compound, theory, remark, result
glassy Hf₀.₇Al₀.₁₅Mg₀.₁₅O₁.₇₇₅, r2SCAN+rVV10, a learned potential made the glass, dens. 8.082 g/cm3; Young's modulus E 155 GPa; average cation CN 5.98; avg. bond length 2.065 Å; formation energy -3.57 eV per atom
amorphous Zn65Ga35 oxide, r2SCAN with HSE06's shift, a learned potential made the glass, RI at 633 nm 1.989
glassy As₂₆Ge₄₁S₁₃Se₂₀, r2SCAN meta-GGA, a learned potential made the glass, εs 18.1
amorphous Al38Hf36La26 oxide, r2SCAN meta-GGA, a learned potential made the glass, εs 16.5
glassy Ge₄₅Sb₈Se₂₈Te₁₉, r2SCAN+rVV10, a learned potential made the glass, dens. 5.173 g/cm3; Young's modulus E 29.6 GPa; average atomic coordination 3.01; avg. bond length 2.588 Å; formation energy -0.0326 eV per atom
glassy Nb₀.₃₅Ti₀.₁₃Te₀.₅₂O₂.₁₇₅, r2SCAN+rVV10, a learned potential made the glass, dens. 4.948 g/cm3; Young's modulus E 57.3 GPa; average cation CN 4.75; avg. bond length 1.950 Å; formation energy -2.05 eV per atom
glassy Si₀.₇Al₀.₂₃Y₀.₀₇OxNy (N/(N+O) = 0.65), r2SCAN+rVV10, a learned potential made the glass, dens. 3.153 g/cm3; Young's modulus E 189 GPa; average cation CN 4.22; avg. bond length 1.819 Å; formation energy -1.81 eV per atom
amorphous Sn38Zn33Hf29 oxide, r2SCAN with HSE06's shift, a learned potential made the glass, RI at 633 nm 2.039
glassy Hf₀.₇₇Si₀.₂₃O₂, r2SCAN+rVV10, a learned potential made the glass, dens. 7.714 g/cm3; Young's modulus E 121 GPa; average cation CN 5.83; avg. bond length 2.036 Å; formation energy -3.53 eV per atom
glassy Hf₀.₇₄Si₀.₁₉Al₀.₀₇OxNy (N/(N+O) = 0.48), r2SCAN meta-GGA, a learned potential made the glass, εs 18.1
a-B₁₁Co₆₈P₂₁, r2SCAN meta-GGA, a learned potential made the glass, dens. 7.684 g/cm3; average atomic coordination 11.4; avg. bond length 2.408 Å; formation energy -0.145 eV per atom
a-Ta₂₆W₇₄, r2SCAN meta-GGA, a learned potential made the glass, dens. 17.86 g/cm3; average atomic coordination 12.8; avg. bond length 2.914 Å; formation energy 0.306 eV per atom
glassy Zn₀.₅₈Ge₀.₁₉In₀.₁₃Ga₀.₁O₁.₃₀₅, r2SCAN with HSE06's shift, a learned potential made the glass, RI at 633 nm 1.976
glassy Ge₁₆In₁₇Se₆₇, r2SCAN+rVV10, a learned potential made the glass, dens. 4.829 g/cm3; Young's modulus E 22.8 GPa; average atomic coordination 2.98; avg. bond length 2.528 Å; formation energy -0.331 eV per atom
amorphous Si9Se91, r2SCAN with HSE06's shift, a learned potential made the glass, RI at 1550 nm 2.553
glassy Al₀.₆₇Si₀.₂₅Hf₀.₀₈O₁.₆₆₅, r2SCAN+rVV10, a learned potential made the glass, dens. 3.556 g/cm3; Young's modulus E 123 GPa; average cation CN 4.59; avg. bond length 1.804 Å; formation energy -3.16 eV per atom